Computed values

Within a learned potential, LiTmCuF₆ (space group P312) is found to have an energy difference E(lowest other structure found) − E(crystal) with both relaxed by an ML potential instead of DFT of -16 meV atom⁻¹.